First-principles data

Formula  Space group  Case  lab value  Theory  Result
NaCl-type ZrS  -  -  -  r²SCAN  density 5.74 g/cm³; energy above competing phases 298 meV/atom; cohesive energy 5.88 eV/atom; states at Fermi level 0.66 per eV per atom
ScTaN2  R-3m  -  -  r²SCAN  density 9.74 g/cm³; energy above competing phases 149 meV/atom; cohesive energy 7.11 eV/atom; states at Fermi level 0.31 per eV per atom
HgCd2Te2Se  Cmc21  -  -  r2SCAN+rVV10  volume 32.6 Å³ per atom
BiHg8Cd7O16  C2/m  (130) surface  -  r²SCAN  surface energy 0.43 J/m²
Sc₂NiGa₈ (101)  P4/mmm  no spin  -  r²SCAN  surface energy 1.14 J/m²
CuNbTe2  P21/m  -  -  r²SCAN  density 7.53 g/cm³; energy above competing phases 24 meV/atom; cohesive energy 4.12 eV/atom; states at Fermi level 0.34 per eV per atom
Sc₃InS₆  C2/c  -  -  r²SCAN  shear modulus 35 GPa; Young's modulus 87 GPa
rock-salt HfC (100)  -  -  HfC (phase not stated): mean surface energy 1.825 J/m² (1773 K, multiphase equilibrium)  r²SCAN  surface energy 1.87 J/m²